- AlAs [F-43m], Mn on Al's site at the As core of the perfect 60° dislocation, Burgers vector 1/2⟨110⟩, line along ⟨110⟩, glide plane (111), core structure: glide set, with a 5/7 ring and a single period, one defect per 16.1 Å of line: r2SCAN meta-GGA (remark: not checked against measurements) Fermi level above the bulk VBM at which the defect in the bulk changes between charge states +1 and 0 0.06 eV, Fermi level above the bulk VBM at which the defect in the bulk changes between charge states 0 and -1 0.38 eV